DFT results

a (100) superlattice of rutile TiO2 and ZrO2, 7 and 1 cation planes in turn, stress-free, space group P2 / r2SCAN+rVV10 (remark: not checked against measurements; the rutile cell can't hold a distortion that may lower it) / mean bond distance around Ti 1.961 angstrom / smallest nearest-neighbor distance around Ti 1.930 angstrom / effective co-ordination number of titanium 6 / maximum displacement of titanium atoms from their ideal sites 0.14 angstrom / mean bond distance around Zr 2.067 angstrom / smallest nearest-neighbor distance around Zr 2.047 angstrom
anatase TiO2 co-doped with 1 Er substituting for Ti and 1 interstitial H per 16 formula units, most stable of the arrangements considered, mechanically free, symmetry Pm / r2SCAN+rVV10 (remark: not checked against measurements) / mean bond distance around Ti 1.945 angstrom / smallest nearest-neighbor distance around Ti 1.841 angstrom / effective co-ordination number of titanium 5.8 / maximum displacement of titanium atoms from their ideal sites 0.16 angstrom / mean bond distance around Er 2.157 angstrom / smallest nearest-neighbor distance around Er 2.100 angstrom
32-formula-unit anatase TiO2 cell containing 2 Al_Ti and 1 oxygen vacancy (V_O), lowest in energy of the arrangements tried, relaxed to σ_ij = 0, C2/m space group / r2SCAN+rVV10 (remark: not checked against measurements) / mean bond distance around Ti 1.940 angstrom / smallest nearest-neighbor distance around Ti 1.784 angstrom / effective co-ordination number of titanium 5.9 / maximum displacement of titanium atoms from their ideal sites 0.31 angstrom / mean bond distance around Al 1.835 angstrom / smallest nearest-neighbor distance around Al 1.768 angstrom
anatase TiO2/HfO2 (001) superlattice, bilayer period of 5 + 1 cation planes, mechanically free, symmetry C2 / r2SCAN+rVV10 (remark: not checked against measurements) / mean bond distance around Ti 1.953 angstrom / smallest nearest-neighbor distance around Ti 1.929 angstrom / effective co-ordination number of titanium 6 / maximum displacement of titanium atoms from their ideal sites 0.16 angstrom / mean bond distance around Hf 2.037 angstrom / smallest nearest-neighbor distance around Hf 1.999 angstrom